Simulation summary

FeCo<sub>5</sub>Ni<sub>12</sub>(100) surface [Cmmm, No. 65], 10.4 Å film
functional: GGA-PBEsol
work function: 5.0 eV

MnAlSi(001) surface [P4/nmm, No. 129], 5.7 Å film
functional: HSE
remark: doubtful
work function: 4.4 eV